{"formula": "Ag2HgSiTe4", "sg": "I-4", "case": "temperature: 300, bands: hse06, carriers: electrons, doping: 19", "xc": "strained cells' levels (r2SCAN, without spin-orbit coupling)", "deformation potential Ξ of the conduction band [eV]": 5.7}
{"formula": "ZnAlF5", "sg": "C2/c", "xc": "r²SCAN", "magnetic moment per atom [Bohr magnetons per atom]": 0.0}
{"formula": "CsBa2Ir", "sg": "Cmcm", "case": "(061) surface", "xc": "r2SCAN+rVV10", "vacuum work function [eV]": 2.1}
{"formula": "BeAl3", "sg": "Pm-3m", "xc": "GGA-PBEsol", "density [g/cm³]": 2.59, "signed distance to the hull of all other phases (positive above) [meV/atom]": 159, "D(EF) [per eV per atom]": 0.39}
{"formula": "TiB4", "sg": "Immm", "xc": "r2SCAN, from the optical spectrum", "plasma frequency of the Drude term [eV]": 4.28}
{"formula": "Ru3RhSb9Te3", "sg": "R3", "xc": "r²SCAN", "formation energy per atom [eV atom⁻¹]": -0.3}
{"formula": "Zr5S8", "sg": "R-3m", "xc": "r2SCAN, from the Fermi surface", "direction-averaged plasma frequency [eV]": 3.66}
{"formula": "AgHg2AlTe4", "sg": "I-4", "xc": "r²SCAN", "formation energy per atom [eV atom⁻¹]": -0.3}
{"formula": "TlBa2F7", "sg": "P2_1/c", "xc": "r2SCAN+rVV10", "mean atomic volume [A^3/atom]": 16}
{"formula": "Zr3ON", "sg": "R-3", "case": "(0001) surface", "xc": "r²SCAN", "surface energy γ [J/m2]": 1.8}
{"formula": "BeAlB3O7", "sg": "P-43m", "xc": "HSE", "computed minimum direct energy gap [eV]": 9.30}
{"formula": "Tl8Al6Si6O24BrF", "sg": "P23", "case": "temperature: 300", "xc": "Boltzmann equation in PET-MAD, on a structure that the potential relaxed and DFT didn't", "κC/(κP + κC) at room temperature (phonon BTE, ML potential) [%]": 53.93, "relative weight of the four-phonon channel in the scattering of phonons that carry heat, from MLIP-based Boltzmann transport at room temperature [%]": 12.0, "Λ50 at room temperature (phonon BTE, MLIP) [nm]": 1.5, "κph(300 K) along a from Boltzmann transport with a machine-learned force field [W m⁻¹ K⁻¹]": 1.07, "lattice thermal conductivity along the b axis at room temperature from the Boltzmann transport equation with a machine-learning potential [W m⁻¹ K⁻¹]": 1.07, "MLIP-based BTE lattice thermal conductivity along c at room temperature [W m⁻¹ K⁻¹]": 1.07}